Mo(PF3)4_ads → Mo(PF3)3_ads + PF3_ads on Mo2N(001) (β phase, Mo/N surface termination) by rev-vdW-DF2 (remark: this method missed its lab check) → forward barrier E_a,fwd, referenced to the adsorbed reactant 0.08 eV
reaction C2* → 2 C* on Al/Cu-terminated θ-CuAl2(101) by rev-vdW-DF2 (remark: this method missed its lab check; the surface itself rearranges) → forward barrier E_a,fwd, referenced to the adsorbed reactant 1.51 eV
SiHCl3* → SiHCl2* + Cl* step on Si-terminated t-MoSi2(112) at a CO precoverage of 8.1 nm⁻², surface cell area 1.24 nm² by rev-vdW-DF2 (remark: this method missed its lab check on clean surfaces' barriers; the surface itself rearranges; the layer rearranges into a lower form than its reference; an adsorbed state may be short-lived; the layer has a lower arrangement that the search missed; the barrier may be too high, as the path starts above the reactants' lowest state; counts from the reactant's rearranged layer; the top may be too high, as its layer is in a higher form than the reactant's; may include a further rebuilding of the surface; a lower path, on which other bonds change too, may exist) → forward barrier E_a,fwd, referenced to the adsorbed reactant 1.62 eV
step HCOOH* → HCO* + OH* on the (10-15) surface of ruthenium precovered with 1.8 (EtCp) per nm², surface cell area 1.69 nm² by RPBE//rev-vdW-DF2 (remark: an adsorbed state may be short-lived) → forward barrier E_a,fwd, referenced to the adsorbed reactant 0.57 eV
reaction AlH3(N(CH3)3)* → AlH2(N(CH3)3)* + H* on Al/Rh-terminated RhAl(110) precovered with 15.8 Rh per nm², surface cell area 1.01 nm² by rev-vdW-DF2 (remark: this method missed its lab check on clean surfaces' barriers; an adsorbed state may be short-lived; it may split as it lands) → forward barrier E_a,fwd, referenced to the adsorbed reactant 0.03 eV
formation of Rh(CO)2* and CH2CHCH2* from Rh(CH2CHCH2)(CO)2* on the (111) facet of Rh already carrying 2.0 CH2CHCH2* per nm², surface cell area 1.01 nm² by optB88-vdW//rev-vdW-DF2 (remark: the same calculation in rev-vdW-DF2 missed its lab check on clean surfaces' barriers; the layer rearranges into a higher form than its reference, and a lower one may exist; DFT didn't follow the whole path) → forward barrier E_a,fwd, referenced to the adsorbed reactant 1.13 eV, E_TS − E(gas-phase reactant) -2.11 eV, transition-state destabilisation relative to the clean surface, both energies referenced to the gas (positive = less stable) 0.53 eV
reaction Mo(CH2CHCH2)Cp(CO)2* → MoCp(CO)2* + CH2CHCH2* on Mo(321) precovered with 6.6 CO per nm², surface cell area 1.67 nm² by RPBE//rev-vdW-DF2 (remark: an adsorbate's ring lies on the surface, and has nearly left its metal; the barrier may be far too high, as the path may not begin at the reactant's lowest pose; the saddle is mainly another motion than the bond's breaking) → forward barrier E_a,fwd, referenced to the adsorbed reactant 0.52 eV
dissociation of Si(CH3)3(OC(CH3)(CHC(CH3)(O)))* into acac* and Si(CH3)3* on the Co(0001) surface, acac: acetylacetonate by rev-vdW-DF2 (remark: this method missed its lab check) → forward barrier E_a,fwd, referenced to the adsorbed reactant 1.09 eV, E_TS − E(gas-phase reactant) -0.84 eV
dissociation of adsorbed SiH3CH3 into SiH2CH3* and H* on Si-terminated Mo5Si3(110) by rev-vdW-DF2 (remark: this method missed its lab check; the barrier may be too low, as DFT didn't follow the whole path; it probably has a faster way to split) → forward barrier E_a,fwd, referenced to the adsorbed reactant 0.02 eV, E_TS − E(gas-phase reactant) -1.23 eV
decomposition of surface-bound CHCHCCHCH to surface-bound CHCHCCHC and hydrogen adatom on Ir(100) by optB88-vdW//rev-vdW-DF2 (remark: the same calculation in rev-vdW-DF2 missed its lab check) → forward barrier E_a,fwd, referenced to the adsorbed reactant 1.25 eV
reaction SiHCl3* → SiCl3* + H* on Si-terminated MnP-type RhSi(011) (axes b < a < c) precovered with 3.8 PF3 per nm², surface cell area 1.58 nm² by rev-vdW-DF2 (remark: this method missed its lab check on clean surfaces' barriers) → forward barrier E_a,fwd, referenced to the adsorbed reactant 0.33 eV, E_TS − E(gas-phase reactant) -0.06 eV
the reaction SiHCl3* → SiHCl2* + Cl* on Si-terminated CoSi2(111) precovered with 9.0 Cl per nm², 1.12 nm² cell by RPBE//rev-vdW-DF2 (remark: the surface itself rearranges; the barrier may be too high, as the path starts above the reactants' lowest state; the saddle has no imaginary mode on a rigid slab; may include a further rebuilding of the surface; the saddle is mainly another motion than the bond's breaking; the reactant is unbound in this method, so this means little) → forward barrier E_a,fwd, referenced to the adsorbed reactant 5.18 eV